We ran r²SCAN on S on N's site next to interstitial N in wurtzite GaN (P63mc) and found that its (0/+) charge transition level above the VBM is 0.64 eV.
When the (001) surface of LuTiSi (P4/nmm) (ending in Lu over Si) is calculated with r²SCAN, the E_surf is 1.01 J m⁻².
We ran r2SCAN with HSE06 band edges on an oxygen self-interstitial in ordered Hf0.25Zr0.75O2 (P1) and found that its (+/2+) charge transition level above the VBM is 0.79 eV, its (+/2+) charge transition level below the CBM is 4.75 eV, its (0/+) charge transition level above the VBM is 0.82 eV, its (0/+) charge transition level below the CBM is 4.71 eV, its (2-/0) charge transition level above the VBM is 2.18 eV and its (2-/0) charge transition level below the CBM is 3.36 eV.
When a fluorine vacancy in SrNiF6 (R-3m) (in the growth that favours it most) is calculated with r2SCAN with HSE06 band edges, the formation energy at the VBM for charge state 0 is 0.68 eV.
We ran HSE on a randomly substituted solid solution of B0.077Al0.923As (F-43m) and found that its calculated fundamental gap including spin–orbit effects is 1.91 eV and its calculated bandgap bowing coefficient b is 1.27 eV.
When a (210) slab of Y3ZnN (Pm-3m) (outermost layer YZn, subsurface Y2N) is calculated with r²SCAN, the E_vac − E_F is 3.05 eV.
We ran HSE on a (210) slab of ordered Mg0.2Cd0.8S (I-4) (outermost layer MgCd4S5, subsurface MgCd4S5, from the bulk band edges) and found that its electron affinity χ is 4.14 eV.
When a randomly substituted solid solution of InNb0.9Ta0.1O4 (P2/c) is calculated with HSE, the calculated E_g is 4.84 eV.
We ran r²SCAN on a (111) slab of MgCo2S4 (magnesium cobalt sulfide) (Fd-3m) (outermost layer half a plane of Co, subsurface Mg) and found that its E_surf is 1.27 J m⁻².
When bismuth on the gallium site in Bi3GaS6 (Cmc2_1) is calculated with r2SCAN+rVV10 with HSE06 band edges (remark: further charges may be stable), the number of unpaired electrons (q = +2) is 0.00, the number of unpaired electrons (q = +1) is 1 and the number of unpaired electrons (q = 0) is 0.00.
We ran r²SCAN on a (101) slab of HfMoSi (Pnma) (outermost layer HfSi, subsurface Hf) and found that its mean of the two principal surface stresses (tension positive) is 1.1 N/m.
When a neutral As vacancy in LaFe2AsN (Cmcm) (As-rich) is calculated with r²SCAN, the unrelaxed formation energy E_f is 3.34 eV and the change in total magnetization is 0.0 μ_B.
When Te on S's site in Ga2TeS2 (I41md) is calculated with r2SCAN+rVV10 with HSE06 band edges, the luminescence band width at 300 K for capture of a hole by the defect with charge -2 is 0.39 eV.
When a neutral sulfur vacancy in YPS (Pnma) (site 4c at 0.49 0.25 0.69, S-rich) is calculated with r²SCAN, the unrelaxed formation energy E_f is 4.12 eV and the change in total magnetization is 0.0 μ_B.
We ran r²SCAN on the (10-10) surface of AgF (P63/mmc) (ending in half a plane of F over Ag) and found that its change in distance of the outermost F atoms from the slab midplane on relaxation is -0.38 Å.
When a (101) slab of TiRh4Zn2Al (P4/mmm) (outermost layer 2 Rh, subsurface TiAl) is calculated with r²SCAN, the E_vac − E_F is 4.49 eV.
We ran r²SCAN on a (20-21) slab of ZrFe6P4 (P-6m2) (outermost layer P, subsurface 2 P and, on the other side, outermost layer FeP, subsurface Fe) and found that its avg. surface energy γ_s is 1.63 J m⁻² and its average of the principal surface stresses (mean of both faces, tension positive) is 0.2 N/m.
We ran r2SCAN+U+rVV10 on the (10-17) surface of CrBr3 (R-3) (ending in Br over Br, Br, Cr, Br and Cr, from the bulk band edges) and found that its electron affinity χ is 5.26 eV.
We ran DD-RSH-CAM on interstitial H in CaGeO3 (P-1) and found that its (-/+) charge transition level above the VBM is 5.70 eV and its (-/+) charge transition level below the CBM is 1.57 eV.
We ran r2SCAN+rVV10 with HSE06 band edges on a sulfur vacancy in PdGeS3 (C2/m) (site 4i at 0.42 0 0.71, in the growth that favours it most) and found that its formation energy at the VBM for charge state 0 is 1.47 eV, its formation energy at the VBM for charge state -1 is 3.20 eV and its formation energy at the VBM for charge state -2 is 5.29 eV.
When oxygen on the chlorine site in tetragonal bismuthyl chloride (P4/nmm) is calculated with r2SCAN+rVV10 with HSE06 band edges, the (-/0) charge transition level above the VBM is 1.06 eV and the (-/0) charge transition level below the CBM is 2.52 eV.
When a (100) slab of Y2Mn2B2C (C2/m) (outermost layer half a plane of C, subsurface Y) is calculated with r²SCAN, the change in distance of the outermost C atoms from the slab midplane on relaxation is -0.26 Å.
We ran r2SCAN with HSE06 band edges on N on S's site in KAuS5 (Ibam) (site 8j at 0.07 0.16 0) and found that its (0/+) charge transition level above the VBM is 0.97 eV, its (0/+) charge transition level below the CBM is 1.65 eV, its (-/0) charge transition level above the VBM is 1.58 eV and its (-/0) charge transition level below the CBM is 1.04 eV.
When a (110) slab of MgCd2O3 (Cmc2_1) (outermost layer MgCdO, subsurface O and, on the other side, outermost layer O, subsurface Cd) is calculated with r²SCAN, the avg. surface energy γ_s is 1.12 J m⁻², the energy of occupied surface states above the valence band maximum is 0.12 eV and the average of the principal surface stresses (mean of both faces, tension positive) is -0.3 N/m.
When the phosphorus-vacancy pair (P_S–V_S) in 2H-molybdenum(IV) sulfide is calculated with HSE, the complex binding energy (energy cost of separating the pair) for E_F at the VBM is 0.18 eV, the complex binding energy (energy cost of separating the pair) for E_F at midgap is 0.05 eV and the complex binding energy (energy cost of separating the pair) for neutral pair from neutral constituents is 0.18 eV.
When nitrogen on the gallium site in GaAl2N3 (Cc) is calculated with HSE, the (+/2+) charge transition level above the VBM is 1.23 eV, the (+/2+) charge transition level below the CBM is 3.33 eV, the (0/+) charge transition level above the VBM is 2.06 eV, the (0/+) charge transition level below the CBM is 2.50 eV, the (-/0) charge transition level above the VBM is 2.64 eV and the (-/0) charge transition level below the CBM is 1.93 eV.
When a self-trapped hole in HgCdSeS (R3m) is calculated with r2SCAN+rVV10 (remark: no self-trapped carrier was found), the self-trapping energy E_ST is 0.00 eV.
When Ni on Li's site in Li2CdSiS4 (Pmn21) is calculated with r2SCAN with HSE06 band edges (remark: further charges may be stable), the ZPL position for electron capture by a center of charge +1 is 1.98 eV, the lattice relaxation energy for electron capture by the +1 charge state is 0.36 eV, the average vibrational quantum for electron capture by a centre of charge +1 is 41 meV, the lower bound on the HR factor for electron capture at charge +1 is 8.7, the classical barrier for nonradiative electron capture in the +1 charge state is 1.86 eV and the luminescence peak if a centre of charge +1 captures an electron radiatively is 1.63 eV.
We ran r2SCAN with HSE06 band edges on strontium-site dysprosium in Sr5Ga6O14 (P2_1/c) (site 4e at 0.16 0.09 0.47) and found that its number of unpaired spins in the +1 charge state (4f electrons not counted) is 0.00, its number of unpaired spins in the 0 charge state (4f electrons not counted) is 1 and its number of unpaired spins in the -1 charge state (4f electrons not counted) is 0.00.
We ran r²SCAN on a (110) slab of Mg3NF3 (Pm-3m) (outermost layer half a plane of Mg2F2, subsurface MgNF) and found that its change in distance of the outermost Mg atoms from the slab midplane on relaxation is -0.24 Å and its change in distance of the outermost F atoms from the slab midplane on relaxation is 0.16 Å.
When a (30-1) slab of ordered Hg0.5Cd0.5Se (Cm) (outermost layer half a plane of HgCdSe2, subsurface HgCdSe2) is calculated with r2SCAN+rVV10, the avg. surface energy γ_s is 0.43 J m⁻², the energy of occupied surface states above the valence band maximum is 0.31 eV and the average of the principal surface stresses (mean of both faces, tension positive) is 0.1 N/m.
When a (001) slab of K3LiP2O7 (C222_1) (outermost layer half a plane of K, subsurface O, from the bulk band edges) is calculated with r²SCAN, the IP is 5.13 eV.